Within HSE06, wurtzite-derived Mg2SbN3 is found to have a calculated lowest direct bandgap of 2.70 eV, a bandgap calculated with spin–orbit coupling (SOC) of 2.70 eV and a calculated lowest direct energy gap with spin–orbit effects of 2.70 eV.